Calculated properties

With RPBE//rev-vdW-DF2, we obtain for the decomposition of adsorbed RuCl2(CO)3 to adsorbed RuCl(CO)3 and adsorbed Cl on aluminum-terminated RuAl(100) with 14.9 preadsorbed aluminum atoms per square nanometer (simulation cell of 1.07 nm² in the surface plane) (remark: it may split as it lands; the layer is metastable; a lower path, on which other bonds change too, may exist) a reaction barrier measured from the adsorbed reactant of 0.64 eV.
Calculations on decomposition of adsorbed CHCH(CH)O to adsorbed CHCHO and adsorbed CH on the Rh(100) surface with rev-vdW-DF2 (remark: this method missed its lab check) yield a reaction barrier measured from the adsorbed reactant of 0.47 eV.
Calculations on CH2CCHNH(ads) → CH2CCHN(ads) + H(ads) on Al/Cu-terminated θ-CuAl2(101) with rev-vdW-DF2 (remark: this method missed its lab check) yield a reaction barrier measured from the adsorbed reactant of 1.93 eV.
Calculations on MoO2Br2(ads) → MoOBr2(ads) + O(ads) on MoSi2(112) (tetragonal, Si termination, I precoverage 5.6 nm⁻²) (simulation cell of 1.24 nm² in the surface plane) with RPBE//rev-vdW-DF2 (remark: the surface itself rearranges; the layer rearranges into a higher form than its reference, and a lower one may exist; the barrier may be too high, as the path starts above the reactants' lowest state; the search may have missed a lower arrangement of the layer; the reactant is unbound in this method, so this means little) yield a reaction barrier measured from the adsorbed reactant of 1.23 eV.
Calculations on the Ir(hfac)(CO)2* → Ir(CF3C(O)CC(CF3)O)(CO)2* + H* step on an iridium(111) surface precovered with 6.2 CH3 per nm² (1.61 nm² cell, hfac: hexafluoroacetylacetonate) with optB88-vdW//rev-vdW-DF2 (remark: the same calculation in rev-vdW-DF2 missed its lab check on clean surfaces' barriers; the barrier may be too high, as the path starts above the reactants' lowest state) yield a reaction barrier measured from the adsorbed reactant of 2.52 eV, an ETS relative to the gas-phase reactant of 0.72 eV and an ETS(covered) − ETS(clean), both relative to the gas phase of 2.38 eV.
Calculations on CH3CH2NCH2(ads) → CH2CH2NCH2(ads) + H(ads) on Al-terminated Ni2Al3(10-11) with RPBE//rev-vdW-DF2 yield a reaction barrier measured from the adsorbed reactant of 1.91 eV and an ETS relative to the gas-phase reactant of 0.21 eV.
With RPBE//rev-vdW-DF2, we obtain for the reaction Ni(iPr-amd)2* → Ni(CH3CH(CH3)NC(CH3)NC(CH3)CH3)(iPr-amd)* + H* on Al/Ni-terminated NiAl(110) precovered with 2.4 CH3 per nm² (1.64 nm² cell, iPr-amd: N,N'-diisopropylacetamidinate) (remark: the barrier may be far too high, as the path may not begin at the reactant's lowest pose; the surface itself rearranges; the reactant is unbound in this method, so this means little) a reaction barrier measured from the adsorbed reactant of 0.86 eV.
Calculations on the decomposition of surface-bound (CH3)2NNH2 to surface-bound CH3N(CH2)NH2 and H on Mo(110) with 10.7 coadsorbed NH per nm² (simulation cell of 1.12 nm² in the surface plane) with rev-vdW-DF2 (remark: this method missed its lab check on clean surfaces' barriers) yield a reaction barrier measured from the adsorbed reactant of 0.97 eV and an ETS relative to the gas-phase reactant of 0.34 eV.